Computed values

* NbSb3(PO4)6 (R3): r2SCAN shortest P–O distance 1.49 angstrom, shortest Nb–O distance 1.95 angstrom, shortest Sb–O distance 1.96 angstrom
* alpha-NbPt3: r2SCAN shortest Nb–Pt distance 2.77 angstrom, first-neighbor distance r(Pt–Pt) 2.78 angstrom
* Zn(NO3)2 (Pa-3): r2SCAN shortest N–O distance 1.25 angstrom, shortest Zn–O distance 2.11 angstrom
* BaCuSi3 (I4mm): r2SCAN shortest Cu–Si distance 2.44 angstrom, first-neighbor distance r(Si–Si) 2.55 angstrom, shortest Ba–Si distance 3.32 angstrom
* Ca-In-Sn compound CaIn3Sn (Cmcm): r2SCAN shortest In–Sn distance 2.89 angstrom, shortest Ca–Sn distance 3.19 angstrom
* scandium nickel arsenide ScNiAs (F-43m): r2SCAN shortest Ni–As distance 2.51 angstrom, shortest Sc–Ni distance 2.51 angstrom
* CaY2Sn9 (P4/mmm): r2SCAN shortest Y–Sn distance 3.31 angstrom, first-neighbor distance r(Sn–Sn) 3.32 angstrom, shortest Ca–Sn distance 3.33 angstrom
* PbH2F6 (C2/c): r2SCAN+rVV10 shortest H–F distance 0.97 angstrom, shortest Pb–F distance 2.03 angstrom